DFT results

| formula | space group | case | method | remark | net spin on the atom (in its Voronoi cell) [electrons] | net s spin on the atom (in its PAW sphere) [electrons] | net p spin on the atom (in its PAW sphere) [electrons] | net d spin on the atom (in its PAW sphere) [electrons] |
|---|---|---|---|---|---|---|---|---|
| diamond cubic Si | Fd3̄m | silver on a lattice site, charge -1, spin 1, about C3v symmetry, nucleus: Si with 4 Si at 2.36 Å, 5.94 Å from the atom with the most spin, mean of 6 alike | HSE06 | the ground state is unsure | 0.033 | 0.003 | 0.013 | 0.001 |